Formula, Space group, Method, Hole conductivity effective mass (directional harmonic mean) [m_0]
ordered MgGe₀.₅Si₀.₅As₂, I4̄, DFT-r2SCAN, 0.250